Formula	Case	Theory	Remark	Result
α-cristobalite SiO2(101) with 2.4 OSiMe3 and 2.4 OH per nm²	reaction O-H* + SiMe3(NMe2) → O-SiMe3* + HNMe2 (first ligand exchange), in-plane supercell area 1.63 nm²	rev-vdW-DF2//r2SCAN+rVV10	not checked against measurements	adsorption energy prior to reaction, negative for binding -0.43 eV; reaction energy with both reactants and products at infinite separation -0.68 eV; pre-desorption reaction energy, from separated reactants to adsorbed products -0.94 eV; desorption energy of the volatile product 0.26 eV
otherwise hydrogen-terminated Si(001)-2×1 surface	reaction GeH3C4H9(g) → GeH2C4H9* + H* (dissociative adsorption) at the two atoms of one dimer (bare Si and bare Si), A_cell = 2.36 nm²	HSE06-D3(BJ)//r2SCAN+rVV10	not checked against measurements	adsorption energy prior to reaction (negative values indicate binding) -0.78 eV; relative energy of the product (non-interacting reactants taken as zero) -2.83 eV
otherwise H-passivated Si(001)-2×1 surface	reaction SiH3CH3(g) → SiH2CH3* + H* (dissociative adsorption) at the two atoms of one dimer (bare Ge and bare Ge), in-plane supercell area 2.36 nm²	ωB97M-V//r2SCAN+rVV10	not checked against measurements	adsorption energy prior to reaction, negative for binding -0.53 eV; energy change on going from the separated reactants to the product -2.00 eV
NH2/NH-terminated β-Si3N4(0001) (6.0 NH2 nm⁻², 6.0 NH nm⁻²)	reaction N-H* + SiMe3(NHSiMe3) → N-SiMe3* + SiMe3(NH2) (first ligand exchange), in-plane supercell area 1.50 nm²	ωB97M-V//r2SCAN+rVV10	not checked against measurements	adsorption energy prior to reaction, negative for binding -0.68 eV; reaction energy with both reactants and products at infinite separation -0.20 eV; pre-desorption reaction energy, from separated reactants to adsorbed products -0.72 eV; desorption energy of the volatile product 0.52 eV
H-passivated Ge(110)	reaction Ge2H6(g) + H* → GeH3* + GeH4(g) (exchange with a surface group; the molecule's Ge atom gives one of its own H atoms to the leaving group, and takes the surface's) at a surface Ge atom, in-plane supercell area 1.36 nm²	ωB97M-V//r2SCAN+rVV10	not checked against measurements	adsorption energy prior to reaction, negative for binding -0.31 eV; reaction energy with both reactants and products at infinite separation -0.25 eV; pre-desorption reaction energy, from separated reactants to adsorbed products -0.43 eV; desorption energy of the volatile product 0.18 eV
GaAs(110), with one OH on each top Ga and one H on each top As	etch step *Ga + *OH + HF(g) → *Ga-F + H2O(g) (HF turning OH into H2O), 1.35 nm² slab cell	HSE06-D3(BJ)//r2SCAN+rVV10	not checked against measurements; the surface is metastable, as it has a lower form	pre-reaction adsorption energy, negative for a bound state -0.84 eV; energy of the separated products relative to the separated reactants -0.35 eV; energy of the adsorbed product state with respect to the separated reactants -0.82 eV; energy to desorb the gaseous product 0.47 eV